Computed values

Formula; Case; Method; Remark; net impact-induced energy change after slab relaxation, counting departed species at rest and taking the unimpacted slab plus free projectile as zero [eV]
pristine Si(100) in the p(2×2) asymmetric-dimer structure; one impact of a neutral 50 eV Ar atom, normal incidence, impact parameter 1.79 Å to a topmost Si and 0.84 Å to a second Si 1.4 Å below the top, T = 0 K; r2SCAN+rVV10 on r2SCAN geometries; "not checked against measurements; not converged with the k-mesh; one trajectory, not a mean"; 11.56
initially bare W(110) after adding 7.1 Cl per nm²; one impact of a neutral 25 eV Ar atom, incident along the normal, aimed at a point 0.1 Å from the highest atom, which is Cl, on a line that passes 0.08 Å from Cl 1.9 Å above the top and 1.30 Å from W 0.1 Å below the top, slab at 0 K; PBEsol on r2SCAN geometries; "not checked against measurements; one trajectory, not a mean; too near zero to tell its sign"; 0.13